DFT results

GGA-PBEsol predicts that MoCr5AlGa [Pmm2] (+1.2% biaxial strain in the (001) plane) has a mean atomic volume of 12.5 Å³ per atom.
DFT-LDA predicts that Zn<sub>2</sub>MgCaSe<sub>4</sub> [Amm2, orthorhombic] has a calculated band gap of 1.46 eV.
SCAN predicts that Al<sub>2</sub>Au<sub>5</sub> [C2/c, monoclinic] (remark: doubtful: it includes the strain energy of another functional's geometry) has an enthalpy of formation of -0.39 eV per atom.
rMS-RPBEl predicts that InFe<sub>3</sub> [P6<sub>3</sub>/mmc, hexagonal] (parallel spins) has a mean atomic volume of 13.9 Å³ per atom.
GGA-PBEsol predicts that CsMnOsO6 [P312] has a D(E) averaged from about 0.4 eV below to about 0.4 eV above E<sub>F</sub> of 0.343 states/eV per atom, a spin polarization near E<sub>F</sub> of -0.53 % and a max. atomic spin moment m<sub>s</sub> of 2.191 μB.
MACE-MPA-0 (machine-learned potential) gives ordered Si<sub>1.5</sub>Sn<sub>0.5</sub>C [P3m1, trigonal] an enthalpy of formation of 0.37 eV per atom.
vdW-DF-C09 predicts that Sn<sub>2</sub>VSe<sub>6</sub> [C2/m, monoclinic] (+1% uniaxial strain parallel to [010]) has a D(E) averaged from about 0.2 eV below to about 0.2 eV above E<sub>F</sub> of 0.546 states/eV per atom, a spin polarization near E<sub>F</sub> of 73.85 % and a max. atomic spin moment m<sub>s</sub> of 1.293 μB.
WC gives Ga<sub>2</sub>BaGeO<sub>6</sub> [R3, rhombohedral] (R3-ordered, unlike-pair fraction 67%) (remark: doubtful: it includes the strain energy of another functional's geometry) a configurational energy relative to the ordered R-3 structure containing 67% unlike pairs of 2.505 meV per atom.
GGA-PBEsol predicts that CuCa<sub>3</sub>N<sub>2</sub>O [P4/mmm, tetragonal] has an enthalpy of formation of -1.33 eV per atom.
DFT-LDA predicts that Hf<sub>2</sub>N [I4<sub>1</sub>/amd, tetragonal] has a mean atomic volume of 14.9 Å³ per atom.
WC predicts that Cu<sub>2</sub>WTi<sub>3</sub> [P4/mmm, tetragonal] has a mean atomic volume of 14.6 Å³ per atom.
r2SCAN+D3(BJ) predicts that C<sub>2</sub>H<sub>6</sub>N<sub>10</sub>O<sub>2</sub> [P-1, triclinic] ((001)-plane biaxial strain: +1%) (remark: doubtful) has an orientationally averaged effective hole mass (harmonic average) of 5.415 m_e.
TM predicts that CuPd<sub>4</sub>CoW<sub>2</sub> [P4/mmm, tetragonal] has a D(E) averaged from about 0.2 eV below to about 0.2 eV above E<sub>F</sub> of 1.163 states/eV per atom, a spin polarization near E<sub>F</sub> of 33.98 % and a max. atomic spin moment m<sub>s</sub> of 1.408 μB.
WC predicts that Ni<sub>2</sub>Fe<sub>5</sub>Mn [I4/mmm, tetragonal] has a magnetic moment of 1.88 μ_B/atom.
DFT-LDA predicts that Al<sub>4</sub>NiPt<sub>2</sub>Ru [Cmmm, orthorhombic] ((010)-plane biaxial strain: -1%) has a D(E) averaged from about 0.2 eV below to about 0.2 eV above E<sub>F</sub> of 0.303 states/eV per atom.
r²SCAN gives Hf2Nb3MoN6 [Amm2] (-1% biaxial strain in the (001) plane) a longest Hf bond length in the first coordination shell of 2.302 Å and a strain perpendicular to the (001) plane of 0.635 %.